According to PET-MAD-S 1.6 (machine-learned potential), Cd3Se3O10 in P21 (-4.5% equibiaxial strain in (010), other strain components zero) has an elastic strain energy of 24.05 meV atom⁻¹ and an average in-plane stress (tensile positive) of -6.689 GPa. According to MACE-MPA-0 (machine-learned potential), zircon-type bismuth orthovanadate ((001) biaxial strain, ε = -2.4%) has an elastic strain energy of 10.04 meV atom⁻¹ and an average in-plane stress (tensile positive) of -4.826 GPa. According to DFT (r2SCAN), Ge3Si in P-4m2 ((100) biaxial strain, ε = -3%) has an elastic strain energy of 23.95 meV atom⁻¹ and an average in-plane stress (tensile positive) of -5.993 GPa. At the vdW-DF-cx level, SnGeSeTe in R3m (+3% uniaxial strain along [0001], other dimensions held) shows an elastic strain energy of 3.541 meV atom⁻¹ and a uniaxial stress σ (positive in tension) of 1.395 GPa. At the PET-MAD-S 1.6 (machine-learned potential) level, rhombohedral Ba2BiTaO6 ((0001) biaxial strain, ε = -1%) shows an elastic strain energy of 2.319 meV atom⁻¹ and an average in-plane stress (tensile positive) of -2.335 GPa. At the rigid-ion Morse (force field) level, GeSi2O6 in C222 ((001) biaxial strain, ε = +1%) shows an elastic strain energy of 1.205 meV atom⁻¹ and an average in-plane stress (tensile positive) of 1.291 GPa. At the MACE-MPA-0 (machine-learned potential) level, HfTa2C3 in I4/mmm (under uniaxial strain of +1.6% in the [100] direction, other dimensions fixed) shows an elastic strain energy of 5.754 meV atom⁻¹ and a uniaxial stress σ (positive in tension) of 9.851 GPa. According to rev-vdW-DF2, MgPb3O4 in I4mm (+2.25% equibiaxial strain in (001), other strain components zero) has an elastic strain energy of 7.726 meV atom⁻¹ and an average in-plane stress (tensile positive) of 2.955 GPa.